Computed values

With RPBE, we obtain for a 4-atom Co cluster on TiN(111), with a full layer of NH in the places of the next N (unreacted with the surface) (remark: the same calculation in r2SCAN+rVV10 missed its lab check; an idealized termination) an energy of the heaped or upright form less the flat-lying form of 0.55 eV.